Simulation summary

TiPtAl2 in P4/mmm was studied in r²SCAN, where its E_f equals -0.76 eV/atom.
YLuO₄ in Cm was studied in revTPSS, where its E_f equals -3.03 eV/atom.
Rh₃Ru₃MoW in Amm2 was studied in HSE, where its E_f equals -0.26 eV/atom.
Experimentally, CuAu3 (phase not stated) has a formation enthalpy of -16.1 kJ/mol (298 K). Within SevenNet-l3i5 (machine-learned potential), CuAu₃ in P4/mmm is found to have an E_f of -0.03 eV/atom.
ScPtZn in Cmcm was studied in GGA-PBEsol, where its E_f equals -0.93 eV/atom.
Within AM05, Pt4Zn6LiAu in I4/mmm (remark: doubtful: it includes the strain energy of another functional's geometry) is found to have an E_f of -0.48 eV/atom.
Within PET-OMat-S (machine-learned potential), Hg4SSe2Te in P3m1 is found to have an E_f of -0.15 eV/atom.
Within OFR2, InCuSn₂ in P4/mmm is found to have an E_f of 0.27 eV/atom.
Within N12, AlZnNb₄C₂ in P6̄m2 is found to have an E_f of -0.54 eV/atom.
GaAl₃In₂As₄Sb₂ in Cm was studied in LDA, where its E_f equals -0.25 eV/atom.
Within GGA-PBEsol, SnSrS₂ in R3̄m is found to have an E_f of -1.29 eV/atom.
Co₄LuYGe₄ in Cmmm was studied in LAK (remark: doubtful: it includes the strain energy of another functional's geometry), where its E_f equals -0.36 eV/atom.
Within PBEsol+D3(BJ), Mg7ZnO8 in Pmmm (remark: doubtful: it includes the strain energy of another functional's geometry) is found to have an E_f of -2.88 eV/atom.
Within rVV10, InSb₃STe₅ in Cm is found to have an E_f of -0.18 eV/atom.
Within r²SCAN+D3(BJ), CsKAs2O4 in C2 (remark: doubtful: it includes the strain energy of another functional's geometry) is found to have an E_f of -1.58 eV/atom.
Al₂GaN₃ in C222 was studied in HSE (remark: doubtful: it includes the strain energy of another functional's geometry), where its E_f equals -1.22 eV/atom.
Within LDA, Ca₄Po₃Te in Pm3̄m is found to have an E_f of -1.53 eV/atom.
Within r²SCAN, InHfY₂N in P4/mmm is found to have an E_f of -1.03 eV/atom.
GaPS₂Se₂ in C2 was studied in LDA, where its E_f equals -0.39 eV/atom.
Within optB86b-vdW, HfCaK₂S₄ in P2/m is found to have an E_f of -1.84 eV/atom.
Cd5HgS4Te2 in P3m1 was studied in PET-OMat-S (machine-learned potential), where its E_f equals -0.46 eV/atom.
Cu₄PdZn₃ in Im3̄m was studied in SOGGA, where its E_f equals -0.15 eV/atom.
CuRu₅ in P6̄m2 was studied in MACE-MPA-0 (machine-learned potential), where its E_f equals 0.10 eV/atom.
Within r²SCAN+D3(BJ), ordered ScBr₂I₀.₅Cl₀.₅ in Cm is found to have an E_f of -2.15 eV/atom.
ZrMn3CoCu in R3m was studied in AM05 (remark: doubtful: it includes the strain energy of another functional's geometry), where its E_f equals -0.03 eV/atom.
Within SevenNet-0 (machine-learned potential), Ti2MoNi in P4/mmm is found to have an E_f of -0.42 eV/atom.
HgCd₂Mg₃S₆ in P3m1 was studied in GGA-PBEsol, where its E_f equals -0.96 eV/atom.
In₃Na₂Cl₅ in C2/m was studied in LDA (remark: doubtful: it includes the strain energy of another functional's geometry), where its E_f equals -1.26 eV/atom.
Pd₃IrSc₄ in P4/mmm was studied in LDA (remark: doubtful: it includes the strain energy of another functional's geometry), where its E_f equals -0.95 eV/atom.
Within HSE, MoRu₄Nb in P6̄m2 (remark: doubtful: it includes the strain energy of another functional's geometry) is found to have an E_f of -0.15 eV/atom.
Within r²SCAN+D3(BJ), ordered Mg₀.₅Cd₀.₅Al₂O₄ in F4̄3m is found to have an E_f of -3.00 eV/atom.
RuNbSi in P6̄m2 was studied in PET-OMAD-S (machine-learned potential), where its E_f equals -0.59 eV/atom.